1. K2NaNbSe4, film with its surfaces parallel to the (100) planes, with a thickness of about 12 Å, orientation given in the ordered crystal's own axes: HISS+SOC calculated band gap 2.74 eV
2. AuInSn2 (No. 160): DFT (r2SCAN) calculated band gap 0.00 eV
3. Ni2SbSc (No. 225), (110)-oriented surface, t_film = 4.4 Å: DFT (PBEsol) calculated band gap 0.00 eV
4. Cd2MgS2Se (No. 44), (100)-oriented surface, t_film = 6.2 Å: hybrid DFT (HSE06) calculated band gap 2.95 eV
5. Ge2In3RuY3 (No. 189), (10-10)-oriented surface, t_film = 12.5 Å: MS0 calculated band gap 0.00 eV
6. ScNiSn (Pnma): hybrid DFT (HSE06) calculated band gap 0.00 eV
7. BiC3N6Y (No. 161): BEEF-vdW calculated band gap 3.12 eV
8. GaNi2Ti2 (No. 127), (101)-oriented surface, t_film = 9.6 Å: HSE12s calculated band gap 0.00 eV
9. BrF2KPb (No. 63), (110)-oriented surface, t_film = 10.8 Å: revTPSS calculated band gap 4.13 eV
10. CLiNS (No. 62): N12-SX calculated band gap 4.91 eV
11. S2Sb (No. 12): HSE06+D3 calculated band gap 1.81 eV
12. Ru2Si, film with its surfaces parallel to the (010) planes, ~8 Å thick, outermost Ru replaced by Pd: HSE12 calculated band gap 0.00 eV
13. Pt7Sn3 (No. 12): hybrid DFT (HSE06) calculated band gap 0.00 eV
14. Pt5RhTa6 (No. 71): HISS calculated band gap 0.00 eV
15. NbPt3Rh, film with its surfaces parallel to the (001) planes, ~8 Å thick ({110} of the parent tetragonal lattice), outermost Nb replaced by Ta: HSEsol calculated band gap 0.00 eV
16. CrRh2 (No. 194), (0001)-oriented surface, t_film = 6.4 Å: DFT (r2SCAN) calculated band gap 0.00 eV
17. Sr3PdSn3Bi2, (10-10) film, about 14 Å thick (on the ordered crystal's own axes): hybrid DFT (HSE06) calculated band gap 0.00 eV
18. YFe4As2 (P42/mnm), (100) surface, 3.6 Å film: PBEsol+SOC calculated band gap 0.00 eV
19. STeW (No. 160), atomically thin sheet, 4 ML: rVV10 calculated band gap 0.26 eV
20. C4Cu4N4SSe3 (No. 8): DFT (r2SCAN) calculated band gap 2.17 eV
21. Au5Ca4In (No. 123): MS0 calculated band gap 0.00 eV
22. AlInZr2 (No. 123): HISS calculated band gap 0.00 eV
23. Fe5Sn (No. 164), (10-10)-oriented surface, t_film = 14.2 Å: HISS calculated band gap 0.00 eV
24. In4Ir3Rh (No. 139), (100)-oriented surface, t_film = 11.4 Å: DFT (r2SCAN) calculated band gap 0.00 eV